[r2SCAN meta-GGA] Sc2In in P63/mmc: absorption cross section per particle volume (C_abs/V) for a small sphere immersed in water, 400 to 700 nm = 18 μm²/μm³, absorption cross section per particle volume (C_abs/V) for a small sphere immersed in water, 700 to 1350 nm = 5.4 μm²/μm³
[r2SCAN meta-GGA] Sc3MgZr4 in P-1: absorption cross section per particle volume (C_abs/V) for a small sphere immersed in water, 400 to 700 nm = 15 μm²/μm³, absorption cross section per particle volume (C_abs/V) for a small sphere immersed in water, 700 to 1350 nm = 4.8 μm²/μm³
[r2SCAN meta-GGA] La2Pd3GaAs4 in P-4m2: absorption cross section per particle volume (C_abs/V) for a small sphere immersed in water, 400 to 700 nm = 16 μm²/μm³, absorption cross section per particle volume (C_abs/V) for a small sphere immersed in water, 700 to 1350 nm = 6.4 μm²/μm³
[r2SCAN meta-GGA] Ca4In5Ga2 in P2/m: absorption cross section per particle volume (C_abs/V) for a small sphere immersed in water, 400 to 700 nm = 22 μm²/μm³, absorption cross section per particle volume (C_abs/V) for a small sphere immersed in water, 700 to 1350 nm = 3.7 μm²/μm³
[r2SCAN meta-GGA] Hf5N4 in R-3m: absorption cross section per particle volume (C_abs/V) for a small sphere immersed in water, 400 to 700 nm = 29 μm²/μm³, absorption cross section per particle volume (C_abs/V) for a small sphere immersed in water, 700 to 1350 nm = 3.6 μm²/μm³
[r2SCAN meta-GGA] Mo2RhPt6 in C2/m: absorption cross section per particle volume (C_abs/V) for a small sphere immersed in water, 400 to 700 nm = 6.8 μm²/μm³, absorption cross section per particle volume (C_abs/V) for a small sphere immersed in water, 700 to 1350 nm = 2.2 μm²/μm³
[r2SCAN meta-GGA] CaLa2Ag2Al7 in R-3m: absorption cross section per particle volume (C_abs/V) for a small sphere immersed in water, 400 to 700 nm = 12 μm²/μm³, absorption cross section per particle volume (C_abs/V) for a small sphere immersed in water, 700 to 1350 nm = 3.8 μm²/μm³
[r2SCAN meta-GGA] Ta5RhPt4 in P4/mmm: absorption cross section per particle volume (C_abs/V) for a small sphere immersed in water, 400 to 700 nm = 13 μm²/μm³, absorption cross section per particle volume (C_abs/V) for a small sphere immersed in water, 700 to 1350 nm = 4.9 μm²/μm³
[r2SCAN meta-GGA] PtAu2Ga2Sn2 in C2/m: absorption cross section per particle volume (C_abs/V) for a small sphere immersed in water, 400 to 700 nm = 13 μm²/μm³, absorption cross section per particle volume (C_abs/V) for a small sphere immersed in water, 700 to 1350 nm = 3.2 μm²/μm³
[r2SCAN meta-GGA] Y4NiIr2 in R-3m: absorption cross section per particle volume (C_abs/V) for a small sphere immersed in water, 400 to 700 nm = 21 μm²/μm³, absorption cross section per particle volume (C_abs/V) for a small sphere immersed in water, 700 to 1350 nm = 6.4 μm²/μm³
[r2SCAN meta-GGA] HfPdCuAl in F-43m: absorption cross section per particle volume (C_abs/V) for a small sphere immersed in water, 400 to 700 nm = 18 μm²/μm³, absorption cross section per particle volume (C_abs/V) for a small sphere immersed in water, 700 to 1350 nm = 5.1 μm²/μm³
[r2SCAN meta-GGA] Ta2IrGa3 in P63/mmc: absorption cross section per particle volume (C_abs/V) for a small sphere immersed in water, 400 to 700 nm = 12 μm²/μm³, absorption cross section per particle volume (C_abs/V) for a small sphere immersed in water, 700 to 1350 nm = 5.3 μm²/μm³
[r2SCAN meta-GGA] Ca2PdCu3Sb4 in P-4m2: absorption cross section per particle volume (C_abs/V) for a small sphere immersed in water, 400 to 700 nm = 17 μm²/μm³, absorption cross section per particle volume (C_abs/V) for a small sphere immersed in water, 700 to 1350 nm = 8.5 μm²/μm³
[r2SCAN meta-GGA] Y6Mg5Ge in Cmmm: absorption cross section per particle volume (C_abs/V) for a small sphere immersed in water, 400 to 700 nm = 18 μm²/μm³, absorption cross section per particle volume (C_abs/V) for a small sphere immersed in water, 700 to 1350 nm = 5.3 μm²/μm³
[r2SCAN meta-GGA] Y2GeSi2 in Immm: absorption cross section per particle volume (C_abs/V) for a small sphere immersed in water, 400 to 700 nm = 13 μm²/μm³, absorption cross section per particle volume (C_abs/V) for a small sphere immersed in water, 700 to 1350 nm = 4.2 μm²/μm³
[r2SCAN meta-GGA] Y2RhSi in Amm2: absorption cross section per particle volume (C_abs/V) for a small sphere immersed in water, 400 to 700 nm = 20 μm²/μm³, absorption cross section per particle volume (C_abs/V) for a small sphere immersed in water, 700 to 1350 nm = 4.7 μm²/μm³